Simulation summary

compound  symmetry  case  method  remark  result
planar layered-hexagonal BeO, constrained flat  -  under no external stress  DFT (r2SCAN)  -  lattice constant a 2.680 angstrom; c-axis lattice constant 5.431 angstrom
reaction Ni(CH2CHCH2)(Cp)* → Ni(cyclo[CCHCHCHCH])(CH2CHCH2)* + H* on Ni/Si-terminated NiSi(111) precovered with 4.3 I per nm²  -  slab area 1.16 × 10⁻¹⁴ cm² per cell  harmonic transition-state theory on r2SCAN+rVV10//rev-vdW-DF2  the same calculation in rev-vdW-DF2 missed its lab check on clean surfaces' barriers; the layer rearranges into a higher form than its reference, and a lower one may exist; the barrier may be too high, as the path starts above the reactants' lowest state; may be too fast, as any rise to the separated fragments isn't counted  log10 of the forward rate coefficient in s⁻¹ at 200 °C 5.2; log10 of the forward rate coefficient in s⁻¹ at 300 °C 6.7; log10 of the forward rate coefficient in s⁻¹ at 400 °C 7.8
non-crystalline In–Ga–Zn oxide with [In]:[Ga]:[Zn] = 1:1:2  -  O atom (of a hydroxyl; neighbours Ga at 2.07 Å (which has 5 O), In at 2.12 Å (4 O); H at 0.979 Å; 0.98 Å from the defect) at interstitial H (charge +1; as a hydroxyl; nearest metals Ga at 2.5 Å, In at 2.6 Å, In at 2.7 Å, Ga at 2.9 Å and Zn at 3.0 Å)  r2SCAN with half a core hole  such values missed their lab check; a learned potential made the glass  chemical shift of the O K absorption edge onset vs. the same atom with the defect absent 1.86 eV; O K-edge XANES centroid shift (same atom, with defect minus without) 1.03 eV
hydrogen interstitial (H_i) in amorphous In-Si oxide with In:Si = 14:1  -  simulation cell of 152 atoms, sample ID 5  DFT (r2SCAN)  a learned potential made the glass; not checked against measurements; the RPA puts such levels lower in energy  (+1/-1) transition level below the conduction band minimum (most stable site for each charge state, hydride only for charge -1) -1.60 eV
BF3 adsorbed on single-layer WS2 without a substrate  -  coverage 0.72 × 10¹⁴ cm⁻², molecular state  r2SCAN+rVV10  not checked against measurements  energy of adsorption, negative when adsorption is favorable -0.26 eV
SiO2(101) (α-cristobalite, single SiOH: 4.9 nm⁻²)  -  C atom (in C2H9N2Si; bonded to 3 H and N; one of 2 alike) of the adsorbed product of the step O-SiH(NMe2)2* + NH3 → O-SiH(NH2)(NMe2)* + HNMe2 (earlier: SiH(NMe2)3 binds at O-H and loses NMe2 as HNMe2), coverage 0.61 × 10¹⁴ cm⁻²  r2SCAN ΔSCF on r2SCAN+rVV10 geometries  not checked against measurements; the product may have lower forms  EB(C 1s) − EB(C 1s, C bonded to 3 H and N in gas-phase SiH(NMe2)3) 0.00 eV; C 1s core-electron binding-energy shift excluding final-state relaxation, relative to C coordinated by 3 H and N in gas-phase SiH(NMe₂)₃ 0.60 eV; core-hole screening contribution to the carbon 1s shift relative to C bonded to 3 H and N in gaseous SiH(NMe2)3 -0.60 eV
non-crystalline In-Ga oxide of metal composition In:Ga = 2:1  -  Ga atom (bonded to 4 O; 2.92 Å from the defect) at an O vacancy holding one H (charge -1; as H on metal; the missing O was bonded to 2 In and 2 Ga; nearest metals In at 1.9 Å, Ga at 1.9 Å, Ga at 2.1 Å, In at 2.6 Å and Ga at 3.5 Å)  DFT (r2SCAN)  not checked against measurements; a learned potential made the glass; metals trap two of the electrons, and in HSE06 such forms are almost never as stable as charge +1; without the cell's charged background, about 0.2 eV higher per unit of positive charge; with the core hole its sign may differ  initial-state gallium 1s core-electron binding energy minus its mean value in the film without defects -0.22 eV; initial-state contribution to the Ga 1s binding energy shift, referenced to the same atom with no defect present -0.13 eV
single tungsten atom on the (211) face of molybdenum  -  -  r2SCAN+rVV10  this method missed its lab check on metal adatoms; the adatom is metastable, as it's lower once it enters or rearranges the surface; the slab's magnetism may be an artefact  adatom binding energy relative to the free atom (negative = bound) -6.768 eV
Ti substituting for Sc at the Al3Sc(111)/Ta-terminated WC-type TaN(0001) coincidence interface  -  solute on an Sc site 3.6 Å from the interface, one per 0.87 nm², 1:4 cell match, 0° rotation, TaN strain -1.6% and -1.6%  DFT (r2SCAN)  not checked against measurements; an idealized interface, with no sites tried inside the TaN  impurity segregation energy with respect to a substitutional lattice site in bulk Al3Sc (negative if bound) 0.09 eV
non-crystalline In-Zn oxide of metal composition In:Zn = 1:2  -  O atom (bonded to 2 In and 1 Zn; to 2 In and 2 Zn without the defect; 3.93 Å from the defect) at an O vacancy (charge 0; the missing O was bonded to 2 In and 1 Zn; nearest metals Zn at 1.6 Å, In at 1.7 Å, In at 1.8 Å, In at 3.3 Å and Zn at 3.6 Å)  DFT (r2SCAN)  not checked against measurements; a learned potential made the glass; with the core hole its sign may differ  initial-state oxygen 1s core-electron binding energy minus its mean value in the film without defects 0.06 eV; initial-state contribution to the O 1s binding energy shift, referenced to the same atom with no defect present -0.04 eV
non-crystalline In–Ga–Zn oxide with [In]:[Ga]:[Zn] = 1:3:6  -  H atom (neighbours Ga at 1.55 Å (which has 3 O); nearest O at 2.40 and 2.58 Å) at an O vacancy holding one H (charge 0; as H on metal; the missing O was bonded to 2 Ga and 1 Zn; nearest metals Ga at 1.7 Å, Zn at 2.0 Å, Ga at 2.3 Å, Zn at 3.2 Å and Ga at 3.3 Å)  LAK on r2SCAN geometries  a learned potential made the glass; this form is never the stable one in HSE06  atomic s spin population ρs in the PAW sphere 0.001 electrons
adsorbate-free Ir(111)  -  N atom (bonded to 2 C and Hf) of intact adsorbed HfCp(NMe2)3, coverage 0.98 × 10¹⁴ cm⁻²  r2SCAN ΔSCF on r2SCAN+rVV10 geometries  its lab check passed, but had no case like this; partly dissociated, with a bond stretched by over 18%; the hole is probably overscreened in this small cell; a charge-transfer final state, so the main line may lie higher  N 1s BE (vs. EF, one-point calibration to experiment) 397.59 eV
gaseous In(OH)3  -  name: trihydroxoindium  binary-encounter-Bethe (BEB) theory on G0W0 levels//ωB97X-D3(BJ)  not checked against measurements  position of the maximum in the electron ionisation cross-section 94 eV
AlN  P6_3mc  sulfur on the nitrogen sublattice at a threading screw dislocation with b = [0001], Burgers vector b = [0001], ξ ∥ [0001], most stable core structure found, defect spacing of 10.0 Å along the dislocation line  DFT (r2SCAN)  -  nearest-neighbour distance of S in the bulk, charge state +1 2.21 angstrom; q_Löwdin(S), bulk, defect charge +1 -0.24 e
non-crystalline In–Ga–Zn oxide with [In]:[Ga]:[Zn] = 3:2:1  -  Ga atom (bonded to 5 O; to 4 O without the defect; 3.76 Å from the defect) at interstitial H (charge -1; as H on metal; nearest metals Zn at 1.7 Å, In at 1.8 Å, In at 2.6 Å, In at 3.3 Å and Ga at 3.7 Å)  DFT (r2SCAN)  such values missed their lab check; a learned potential made the glass; usually not the lowest form at this charge; the sign means little, as η is near 1  gallium-71 quadrupolar coupling C_Q -17.6 MHz; asymmetry parameter η of the electric field gradient tensor 0.97
aqueous cleavage of the Si-O bond of Si(OH)3-OC2H5 (a cluster model of deposited SiO2) by HF with H3O⁺  -  1 M pre-complexed etchant, +3 explicit H2O, associative route, alternative to the lowest route found  PBE0-D3(BJ)/SMD//B3LYP-D4  this method missed its lab check  Gibbs free energy barrier at 25 °C (largest rise from the reactants or any preceding minimum) 69.7 kJ/mol